Computed values

| Formula | Space group | Method | Magnetic moment [μB per atom] |
|---|---|---|---|
| tetragonal AcBi2NaTe | P4/nmm | rev-vdW-DF2 | 0.00 |
| hexagonal CaGaGe | P6_3/mmc | r2SCAN | 0.00 |
| orthorhombic AlCdF5 | Immm | r2SCAN+rVV10 | 0.00 |
| monoclinic F2NbO | C2 | r2SCAN+D4 | 0.00 |
| trigonal As2Cl3PSi3 | P31m | r2SCAN+rVV10 | 0.00 |
| orthorhombic Ba2O5W | Pnma | r2SCAN | 0.00 |
| hexagonal AuC16HgK3 | P-6m2 | r2SCAN | 0.00 |
| Cs2LiInF6 | Fm-3m | r2SCAN | 0.00 |
| orthorhombic AuCuNa4Sb2 | Pnnm | r2SCAN+rVV10 | 0.00 |
| tetragonal BiPbPo2Th2 | P-4m2 | r2SCAN+rVV10 | 0.00 |
| thiogallate-type cadmium aluminum selenide | - | r2SCAN | 0.00 |
| KBa4BiP2 | I4/mcm | r2SCAN+rVV10 | 0.00 |
| orthorhombic K3SSbSe3 | Cmc2_1 | r2SCAN+rVV10 | 0.00 |
| rhombohedral CsSnF3 (cesium trifluorostannate) | R3m | LDA | 0.00 |
| KBaCoF6 | F-43m | r2SCAN+U | 0.00 |
| cubic AcH3Li | Pm-3m | r2SCAN | 0.05 |
| rhombohedral Cl3GaMg | R-3 | vdW-DF3-opt2 | 0.00 |
| PdBe | P213 | r2SCAN | 0.00 |
| orthorhombic GeLi2N4W | Pmn2_1 | r2SCAN | 0.00 |
| tetragonal NbO6Re | I4mm | vdW-DF-cx | 0.00 |
| cubic SrTl | Pm-3m | LDA | 0.00 |
| monoclinic S4SnTl2Zr | C2/c | r2SCAN | 0.00 |
| monoclinic ClFHg2I2 | Cm | r2SCAN+rVV10 | 0.00 |
| Na4ZnPBr3 | P63/mmc | r2SCAN | 0.00 |